Calculated properties

| Crystal | Symmetry | Theory | Remark | Result | experimental value |
|---|---|---|---|---|---|
| ScRh4In3 | R-3m | HSE06 | without LO-TO splitting | maximum zone-center phonon frequency (no LO-TO splitting) 239 cm^-1 | - |
| silver thioaluminate | Pna2_1 | DD-RSH-CAM | - | calculated min. direct gap 4.043 eV | AgAlS2 (chalcopyrite, I-42d): band gap = 3.13 eV |